Calculated properties

formula  system  functional  remark  result
In-Ga-O in the amorphous phase (In:Ga at. ratio 1:5)  Ga atom (bonded to 4 O at 1.85 to 1.89 Å) (the highest in coupling of 3 such), defect-free, melt-quenched sample 7  HSE06 on r2SCAN geometries  such values missed their lab check; a learned potential made the glass  ⁷¹Ga QCC (C_Q) 22.7 MHz
AbbA BaC antiparallel bilayer of CdI₂-type ZnCl₂ on GaS  sites labeled bottom to top, uppercase for anions and lowercase for cations, strained to the same lattice parameter  optB86b-vdW  not checked against measurements  VBM relative to the vacuum level above -6.342 eV; vacuum-aligned CBM (top-side vacuum reference) -3.809 eV